When the (001) surface of EuCoO3 [No. 62] (t_film = 10.5 Å) is calculated with hybrid DFT (HSE06), the highest spin magnetic moment among all atomic sites is 5.998 Bohr magnetons.
We ran DFT (r2SCAN) on the (001) surface of Al2V2O7 [No. 15] (t_film = 9.7 Å) and found that its highest spin magnetic moment among all atomic sites is 0.924 Bohr magnetons.
We ran DFT-PBEsol on a neutral P vacancy (V_P) in Ba2AuP [No. 166] (28-atom host supercell) and found that its highest spin magnetic moment among all atomic sites is 0.018 Bohr magnetons.
We ran hybrid DFT (HSE06) on a neutral O vacancy (V_O) (site 6 of 7) in BaCuP2O7 [No. 2] (44-atom host supercell) and found that its highest spin magnetic moment among all atomic sites is 0.806 Bohr magnetons.
When the (11-20) surface of CsCeS2 [No. 166] (t_film = 4.2 Å) is calculated with rMS-RPBEl, the highest spin magnetic moment among all atomic sites is 0.930 Bohr magnetons.
When the (100) surface of Ba2CoB2O6 [No. 12] (t_film = 12.5 Å) is calculated with PBEsol+U (remark: not the ground state), the highest spin magnetic moment among all atomic sites is 2.756 Bohr magnetons.
We ran AM05 on Re substituting for Si (Re_Si) (site 6 of 8) in 24R-SiC (4.17% Re doping) and found that its highest spin magnetic moment among all atomic sites is 0.593 Bohr magnetons.
When La3MnInS7 [No. 173] is calculated with DFT (LDA) (remark: not the ground state), the highest spin magnetic moment among all atomic sites is 4.557 Bohr magnetons.
We ran r²SCAN+rVV10 on Ag2PbMnCl6 [No. 148] and found that its highest spin magnetic moment among all atomic sites is 4.582 Bohr magnetons.
We ran DFT (r2SCAN) on MnB2GeO6 [No. 148] and found that its highest spin magnetic moment among all atomic sites is 4.469 Bohr magnetons.
When BaVS2O8 [No. 148] is calculated with r²SCAN+D3(BJ), the highest spin magnetic moment among all atomic sites is 2.453 Bohr magnetons.
We ran DFT (LDA) on the (001) surface of CrSbS3 [Pnma] (6.3 Å film) and found that its highest spin magnetic moment among all atomic sites is 3.269 Bohr magnetons.
When cubic BaFeO3 [No. 221] is calculated with HSE12s, the highest spin magnetic moment among all atomic sites is 3.982 Bohr magnetons.
When vanadium substituting for Cu in rhombohedral beta-CuCNS (6.25% V doping) is calculated with DFT (r2SCAN) (remark: doubtful), the highest spin magnetic moment among all atomic sites is 2.336 Bohr magnetons.
When the (110) surface of TiMnIrSn [No. 216] (t_film = 4.4 Å) is calculated with PBEsol+SOC (remark: doubtful), the highest spin magnetic moment among all atomic sites is 3.344 Bohr magnetons and the maximum absolute site-resolved orbital moment m_orb is 0.050 Bohr magnetons.
When a neutral Cu antisite on the Se site (Cu_Se) in Cs4KCuO2Se [No. 123] (36-atom host supercell) is calculated with DD-r²SCANH, the highest spin magnetic moment among all atomic sites is 0.123 Bohr magnetons.
We ran optB88-vdW on Au substituting for In in CuAu-ordered CuInS2 [P-4m2] (1 in 8) and found that its highest spin magnetic moment among all atomic sites is 0.000 Bohr magnetons.
We ran DFT (LDA) on CaMnF5 [No. 15] (remark: not the ground state) and found that its highest spin magnetic moment among all atomic sites is 3.837 Bohr magnetons.
We ran hybrid DFT (HSE06) on rutile VO2 [No. 136] and found that its highest spin magnetic moment among all atomic sites is 0.892 Bohr magnetons.
We ran hybrid DFT (HSE06) on MgIn2VO6 [No. 146] and found that its highest spin magnetic moment among all atomic sites is 0.977 Bohr magnetons.
When the (100) surface of Ca2CuFeO3Se [P4/nmm] (3.8 Å film) is calculated with HSE03, the highest spin magnetic moment among all atomic sites is 3.796 Bohr magnetons.
We ran DFT-PBEsol on the (111) surface of Rb2RuI6 [Fm-3m] (6.4 Å film) and found that its highest spin magnetic moment among all atomic sites is 1.325 Bohr magnetons.
When NiO [No. 166] is calculated with BEEF-vdW, the highest spin magnetic moment among all atomic sites is 1.343 Bohr magnetons. Experiment gives it an ordered moment of 2 μB (rhombohedral, for Ni, neutron diffraction).
When the (110) surface of Rb2VF2Cl4 [No. 12] (t_film = 5.6 Å) is calculated with LDA+U, the highest spin magnetic moment among all atomic sites is 1.014 Bohr magnetons.